With DD-PBE0 on HSE06 geometries, we obtain for the carbon–vacancy complex (C_Si–V_O) in low quartz (SiO₂) (charge +1, spin 1/2, about C1 symmetry, nucleus: O with 1 C at 1.28 Å and 1 Si at 1.71 Å, 3.62 Å from the atom with the most spin) (remark: this charge is never the stable one) an isotropic ¹⁷O hyperfine coupling a of -5.41 MHz, an axial ¹⁷O hyperfine coupling b (A∥ = a + 2b) of -1.12 MHz, a quadrupole coupling eQVzz/h of ¹⁷O of -9.33 MHz and a net spin on the atom (in its Voronoi cell) of 0.015 electrons.

With DD-PBE0 on HSE06 geometries, we obtain for the tin–vacancy complex (Sn_Hf–V_O) in monoclinic HfO₂ (charge +1, spin 1/2, on the O site with 3 Hf at a mean 2.08 Å, about C1 symmetry, nucleus: O with 2 Hf at 2.04 to 2.12 Å and 1 Sn at 2.07 Å, 2.07 Å from the atom with the most spin) (remark: this charge is never the stable one) an isotropic ¹⁷O hyperfine coupling a of -65.9 MHz, an axial ¹⁷O hyperfine coupling b (A∥ = a + 2b) of -13.7 MHz, a quadrupole coupling eQVzz/h of ¹⁷O of -3.63 MHz and a net spin on the atom (in its Voronoi cell) of 0.092 electrons.